Computed values

## wurtzite aluminum nitride (#186), Bi replacing Al
G0W0@r²SCAN + r²SCAN relaxation energies results
remark: spin-orbit coupling matters here, and is left out; a charge may not be stable; the host's gap may be too narrow; not converged with the cell's size; not checked against measurements
(0/-1) thermodynamic transition level above the valence band edge: 5.22 eV
(-1/-2) thermodynamic transition level above the valence band edge: 5.37 eV

## CH3OH(ads) → CH3(ads) + OH(ads) on RhSi(011) with Si termination, MnP structure type, axes b < a < c
rev-vdW-DF2 results
remark: this method missed its lab check; a structure isn't fully relaxed
activation energy from the adsorbed reactant: 1.09 eV
transition-state energy relative to the gas-phase reactant: 0.20 eV

## transition state of the gas-phase silylation Ir(acac)(CO)2 + SiH2Cl2 → Ir(SiHCl2)(CO)2 + Hacac, singlet path, step 1 of 2; Hacac: acetylacetone (enol), acac: acetylacetonate
ωB97X-D3(BJ) results
absolute value of the imaginary frequency: 148 cm^-1
length of the additional Ir-H bond between the two reactants: 1.93 Å
Mayer bond order of the extra iridium–hydrogen bond connecting the two reactant fragments: 0.20
total Hirshfeld charge of the reactant 1 fragment: 0.13 e

## an isolated pair of neutral Cs atoms, lowest electronic state found, spin-unrestricted
scalar-relativistic CCSD(T) results
remark: unlike r2SCAN's
number of spin-up minus spin-down electrons with the atoms 0.9 Å apart: 2

## As2Se3 (C2/m), Ru on As's site, on the 4i site with 6 Se neighbours at a mean 2.68 Å
DFT-HSE06 results
remark: may be too deep; this method missed its lab check on levels
0–0 transition energy for hole capture starting from charge state -1: 0.63 eV
lattice relaxation energy for hole capture by the -1 charge state: 0.12 eV
peak emission energy E_em for hole capture at charge -1 (if radiative): 0.51 eV
PL FWHM (300 K, hole capture, initial charge -1): 0.18 eV

## 4H-SiC (P63mc), vacancy of C next to a vacancy of C, on the hexagonal site of C and the quasi-cubic site of C, net spin 0 μB at charge +2 and 1 μB at charge +1
r²SCAN + one-dimensional multiphonon theory with HSE06 coupling results
remark: such values missed their lab check badly, and real capture can be far faster
hole trapping cross-section at 300 K, direct multiphonon mechanism, trap charge +1 before capture: 5.5e-18 cm²

## gas-phase protolysis CoCp2 + HCOOH → Co(HCOO)Cp + CpH
ωB97X-D3(BJ) results
S(products) − S(reactants) at 298 K and 1 bar: 41.1 J/(mol K)
ΔZPE of reaction: -2.3 kJ mol⁻¹

## non-polar orthorhombic (Pbcn) HfO2 with Sr on 6.25% of the cation sites and compensating vacancies on 3.12% of the O sites, with the dopants filling adjacent cation planes in turn, normal to the polar phase's b axis, stress-free, Hf30Sr2O62 cell
HSE06 on r²SCAN+rVV10 geometries results
remark: not checked against measurements
energy above the polar orthorhombic phase (Pca2_1): 48.7 meV per formula unit

## p(2×2)-O/Ir(111) (0.25 ML, fcc hollow), O atom (in C10H10Co2O4; bonded to C; O-C 1.15 Å; one of 2 alike) of reacted dicobalt hexacarbonyl tert-butylacetylene (split into C10H10Co2O4 (on Ir), CO (on Ir and O) and CO2 (with O from the slab, with no bond to the surface)), coverage 0.98 per nm²
r²SCAN ΔSCF on r²SCAN+rVV10 geometries results
remark: its lab check passed, but had no case like this; other products may be lower
BE(O 1s) relative to the Fermi edge with single-line experimental calibration: 531.95 eV

## reaction Mo(EtCp)2* + O* → Mo(EtCp)* + cyclo[C(CH2CH3)(O)CHCHCHCH]* on Mo(110)
optB88-vdW//rev-vdW-DF2 results
remark: the same calculation in rev-vdW-DF2 missed its lab check; the saddle is only one stage's, and another may be higher; a lower path, on which other bonds change too, may exist; DFT didn't follow the whole path
E_TS − E_IS, with the reactants adsorbed separately as the initial state: 2.83 eV

## oxygen vacancy in amorphous In–Ga–Zn–O (In:Ga:Zn = 1:3:6), 154-atom sample no. 2, Fermi level at the conduction band minimum, against ½O2
HSE06 (relaxed in HSE06) results
remark: a learned potential made the glass; not checked against measurements; corrected for the glass's own relaxation
formation energy of the most stable site plus percolation barrier for migration, charge +2: 4.24 eV

## Ir_4 cluster on α-cristobalite SiO2(101) with 4.9 Si-CH3 groups per nm², lowest form found, unreacted with the surface
r²SCAN+rVV10 results
remark: this method missed its lab check; rests on an intact structure that is metastable against reacting with the surface
cluster binding energy per atom vs. separated adatoms on the surface (positive = bound): 3.17 eV
detachment energy of one atom to an isolated adatom: 4.51 eV
energy per atom above the bulk-metal reference: 3.78 eV
binding energy per atom relative to free atoms (positive = bound): 3.80 eV
energy to split into supported clusters of 2 and 2 atoms: 4.68 eV